Calculated properties

## NaTl5I6 (C2/m)
HSE06 hybrid DFT results
theoretical E_gap: 2.87 eV

## Li4SeS (P4/mmm)
HSE06 hybrid DFT results
theoretical E_gap: 3.86 eV